DFT results

| Formula | System | Functional | Remark | Result |
|---|---|---|---|---|
| amorphous SiO2 film surface with an areal OH density of 4.1/nm² | reaction Ru(dmbd)(CO)3 → Ru(dmbd)(CO)2* + CO (Ru(dmbd)(CO)3 = tricarbonyl(2,3-dimethylbutadiene)ruthenium) at a full inhibitor layer of bis(dimethylamino)dimethylsilane (bound by SiMe2(NMe2)2 + H* → SiC4H12N* + C2H7N; 2.1 per nm²), at a gas pressure of 10 Pa, in a 1.45 nm² simulation cell | transition-state theory on HSE06-D3(BJ)//r²SCAN+rVV10 | not checked against measurements; one patch of a glass that a learned potential made; the slab has a lower form; with estimated vibrations | log10 of the first-order rate constant for reaction of the adsorbed species, in s⁻¹, at 250 °C -11.8 |
| NH2/NH-terminated amorphous Si3N4 (4.3 NH2/nm², 4.3 NH/nm²) | reaction Mo(CO)6 → MoC6O6(NH2)* (in which the surface's Si-N bond parts, with what it took from the surface in brackets) at a full inhibitor layer of butylamine (bound by BuNH2 → C4H11N*; 1.7 per nm²), less one molecule per cell,, at a gas pressure of 10 Pa, in a 1.16 nm² simulation cell | transition-state theory on optB88-vdW//r²SCAN+rVV10 | not checked against measurements; its edge-sharing tetrahedra may be unusually reactive; one patch of a glass that a learned potential made; the slab has a lower form; with estimated vibrations | log10 of the first-order rate constant for reaction of the adsorbed species, in s⁻¹, at 250 °C -0.9 |
| amorphous Si2N2O with 1.7 NH2, 3.4 OH and 3.4 NH per nm² | reaction O-H* + Si3H8 → O-SiH2(SiH3)* + SiH4, 1.18 nm² cell, gas at 10 Pa | transition-state theory on ωB97M-V//r²SCAN+rVV10 | r2SCAN+rVV10 missed its lab check on sticking probabilities; its edge-sharing tetrahedra may be unusually reactive; one patch of a glass that a learned potential made; the slab has a lower form; with estimated vibrations | log10 of the first-order rate constant for reaction of the adsorbed species, in s⁻¹, at 250 °C -4.1 |
| bare Ru(0001) surface | reaction RuO4 → RuO3* + O* at a full inhibitor layer of hexanethiol (bound by HexSH → C6H13S* + ½ H2; 5.7 per nm²), less one molecule per cell,, at a gas pressure of 10 Pa, in a 1.57 nm² simulation cell | transition-state theory on rev-vdW-DF2//r²SCAN+rVV10 | not checked against measurements; an unconfirmed saddle; its electronic state is in doubt; with estimated vibrations | log10 of the first-order rate constant for reaction of the adsorbed species, in s⁻¹, at 250 °C 12.3 |
| bare W(110) | reaction MoOF4 → MoOF3* + F*, 1.13 nm² cell, gas at 10 Pa | transition-state theory on rev-vdW-DF2//r²SCAN+rVV10 | this method missed its lab check on sticking probabilities; a lower path may exist; other bonds change too; the adsorbed molecule has a nearly broken bond; with estimated vibrations | log10 of the first-order rate constant for reaction of the adsorbed species, in s⁻¹, at 250 °C 11.6 |
| amorphous Al2O3 film surface with an areal OH density of 7.2/nm² | reaction SiMe2(nBu)(NMe2) → SiMe2(nBu)* + NMe2* (SiMe2(nBu)(NMe2) = butyl(dimethylamino)dimethylsilane), at a gas pressure of 10 Pa, in a 2.22 nm² simulation cell | transition-state theory on optB88-vdW//r²SCAN+rVV10 | r2SCAN+rVV10 missed its lab check on sticking probabilities; one patch of a glass that a learned potential made; the slab has a lower form; with estimated vibrations | log10 of the first-order rate constant for reaction of the adsorbed species, in s⁻¹, at 250 °C -2.7 |
| bare Cu(111) surface | reaction [C5HF6O2]* + HfCp(NMe2)3 → NMe2* + [C5HF6O2]Hf(C5H5)(NMe2)2* (HfCp(NMe2)3 = (cyclopentadienyl)tris(dimethylamido)hafnium) at a full inhibitor layer of hexafluoroacetylacetone (enol) (bound by Hhfac → C5HO2F6* + ½ H2; 2.7 per nm²), at a gas pressure of 10 Pa, in a 1.48 nm² simulation cell | transition-state theory on optB88-vdW//r²SCAN+rVV10 | not checked against measurements; from a constrained structure, not a true saddle; with estimated vibrations | log10 of the first-order rate constant for reaction of the adsorbed species, in s⁻¹, at 250 °C -5.9 |
| amorphous HfO2 with 6.7 OH per nm² | reaction O-[C6H11]* + Hf(NMe2)4 → O-Hf(NMe2)3* + [C6H11]NMe2 (Hf(NMe2)4 = tetrakis(dimethylamido)hafnium) at a full inhibitor layer of 3-hexyne (bound by hexyne + H* → C6H11*; 2.5 per nm²), less one molecule per cell,, 1.19 nm² cell, gas at 10 Pa | transition-state theory on HSE06-D3(BJ)//r²SCAN+rVV10 | not checked against measurements; an unconfirmed saddle; one patch of a glass that a learned potential made; with estimated vibrations | log10 of the first-order rate constant for reaction of the adsorbed species, in s⁻¹, at 250 °C -5.9 |
| bare TiN(100) | reaction [C6H18NSi2]* + Ru(EtCp)2 → EtCp* + [C6H18NSi2]Ru(EtCp) (Ru(EtCp)2 = bis(ethylcyclopentadienyl)ruthenium) at a full inhibitor layer of hexamethyldisilazane (bound by SiMe3(NHSiMe3) → Si2C6H18N* + ½ H2; 1.7 per nm²), 1.78 nm² cell, gas at 10 Pa | transition-state theory on optB88-vdW//r²SCAN+rVV10 | not checked against measurements; from a constrained structure, not a true saddle; its electronic state is in doubt; with estimated vibrations | log10 of the first-order rate constant for reaction of the adsorbed species, in s⁻¹, at 250 °C -46.5 |
| model native oxide of Mo: a-MoO3, 4.1 OH nm⁻² | reaction [C6H6N]* + MoCl5 → Cl* + [C6H6N]MoCl4 at a full inhibitor layer of aniline (bound by aniline + OH* → C6H6N* + H2O; 2.7 per nm²), at a gas pressure of 10 Pa, in a 1.46 nm² simulation cell | transition-state theory on optB88-vdW//r²SCAN+rVV10 | not checked against measurements; from a constrained structure, not a true saddle; one patch of a glass that a learned potential made; with estimated vibrations | log10 of the first-order rate constant for reaction of the adsorbed species, in s⁻¹, at 400 °C 1.4 |
| H-terminated Si(100)-(2×1), one H per surface dimer atom | reaction Si-H* + Ru(tmm)(CO)3 → Si-Ru(CO)3(tmm·H)* (Ru(tmm)(CO)3 = tricarbonyl(trimethylenemethane)ruthenium) at a full inhibitor layer of butylphosphonic acid (bound by BuPO3H2 + H* → PC4H10O3* + H2; 5.1 per nm²), at a gas pressure of 10 Pa, in a 1.18 nm² simulation cell | transition-state theory on rev-vdW-DF2//r²SCAN+rVV10 | not checked against measurements; a surface atom is drawn up, over an unknown barrier; from a constrained structure, not a true saddle; its electronic state is in doubt; other bonds change too; with estimated vibrations | log10 of the first-order rate constant for reaction of the adsorbed species, in s⁻¹, at 250 °C -41.8 |
| bare Co(0001) surface | reaction Mo(MeCp)(CO)2(NO) → Mo(MeCp)(CO)2* + NO* (Mo(MeCp)(CO)2(NO) = dicarbonyl(methylcyclopentadienyl)(nitrosyl)molybdenum), at a gas pressure of 10 Pa, in a 0.84 nm² simulation cell | transition-state theory on optB88-vdW//r²SCAN+rVV10 | r2SCAN+rVV10 missed its lab check on sticking probabilities; a higher saddle may lie on the way; other bonds change too; with estimated vibrations | log10 of the first-order rate constant for reaction of the adsorbed species, in s⁻¹, at 250 °C 9.9 |
| amorphous TiO2 film surface with an areal OH density of 4.1/nm² | reaction Mo(NtBu)2(NMe2)2 → Mo(NtBu)2(NMe2)* + NMe2* (Mo(NtBu)2(NMe2)2 = bis(tert-butylimido)bis(dimethylamido)molybdenum), at a gas pressure of 10 Pa, in a 1.46 nm² simulation cell | transition-state theory on rev-vdW-DF2//r²SCAN+rVV10 | this method missed its lab check on sticking probabilities; a higher saddle may lie on the way; a lower path may exist; one patch of a glass that a learned potential made; the saddle covers only part of the step; the saddle may be that of another motion; with estimated vibrations | log10 of the first-order rate constant for reaction of the adsorbed species, in s⁻¹, at 250 °C 12.0 |